{"formula": "hydroxylated α-Al2O3(0001), with 15.3 bridging OH per nm²", "case": "band of the bend of OH bonded to two Al (mixed with the bend of OH bonded to two Al and Hf; the 3rd highest in wavenumber of 4 such; 5 modes per cell) at the reacting site after the step O-H* + O-HfCl3* → (O)2HfCl2* + HCl (earlier: HfCl4 binds at O-H and loses Cl as HCl), 1.4 nm² cell", "xc": "PBEsol", "remark": "not checked against measurements; the product may have lower forms; less sure, as it couples to atoms that were held; rough, from few k-points", "per-cell infrared absorption intensity summed over x and y in the surface plane [km/mol]": 1900}
{"formula": "bare (100)-oriented silicon surface with asymmetric dimers in a primitive (2×2) pattern", "case": "C atom (in C3H9OSi; bonded to 3 H and Si; one of 3 alike) of reacted SiMe3(OMe) (split into C3H9OSi (on Si) and CH3 (on Si)), areal coverage of 0.85 per square nanometer", "xc": "r²SCAN on r²SCAN+rVV10 geometries", "remark": "other products may be lower", "C Bader charge (ground state) [e]": -0.70, "final-state partial charge on C from Bader analysis, including the charge of the core hole [e]": -1.41, "number of electrons gained by the adsorbate on core-hole formation from Bader analysis, which overestimates the charge transfer": 0.11, "range of initial-state C 1s core-level shifts among like atoms (max − min) [eV]": 0.13}